DyMg3 (#225), ion: H, by: interstitial, directions: 3 by a learned potential (on structures that it relaxed and DFT didn't) -> ML-potential 3D percolation barrier for interstitial H migration 0.33 eV